DFT results

La3MoO7 (Pmn21, no. 31)
functional: r²SCAN+U
energy above hull: 6 meV/atom
density: 6.32 g/cm³

Ca2Zr7O16 (R-3, no. 148)
functional: DFT-HSE06
electronic permittivity: 4.18
refractive index: 2.05
birefringence: 0.028
reflectance below the gap: 0.118
electronic polarisability: 38.1 Å³ per formula unit

Ba2LaNbO6 (C2/m, no. 12), conduction electrons
functional: r²SCAN+SOC
Seebeck coefficient at 600 K (doping 1e+18 per cm³): -686 μV/K
Seebeck coefficient at 600 K (doping 1e+19 per cm³): -489 μV/K
Seebeck coefficient at 600 K (doping 1e+20 per cm³): -298 μV/K
Seebeck coefficient at 600 K (doping 1e+21 per cm³): -137 μV/K

MgSn4Te5 (R-3m), at 300 K
functional: r²SCAN+rVV10
remark: These force constants put the top of the spectrum at 202 cm⁻¹, where frozen waves give 222, so the fit is doubtful
frequency below which heat is carried (50%): 43 cm-1
frequency below which heat is carried (90%): 94 cm-1